First-principles data

crystal	symmetry	theory	theoretical Eg^dir [eV]	experiment
ordered In0.4Ga0.6As	No. 119	HSE06	0.751	In0.4Ga0.6As (alloy, F-43m): band gap = 0.9 eV (polycrystal, direct, n-type, extrapolated to 0 K, optical absorption)